| Crystal | System | Theory | Remark | In 3d binding energy relative to the average for indium in the defect-free film [eV] |
|---|---|---|---|---|
| non-crystalline In–Ga–Zn oxide with [In]:[Ga]:[Zn] = 5:1:3 | In atom (neighbours O at 2.07, 2.10, 2.15, 2.15 and 2.23 Å; nearest metal Zn at 2.94 Å; 2.32 Å from the defect) at an O vacancy (charge +2; the missing O was bonded to 3 In and 1 Ga; nearest metals In at 2.3 Å, In at 2.3 Å, Ga at 2.5 Å, In at 2.6 Å and In at 3.4 Å) | HSE06 ΔSCF on r2SCAN geometries | not checked against measurements; a learned potential made the glass; without the cell's charged background, about 0.2 eV higher per unit of positive charge | 0.29 |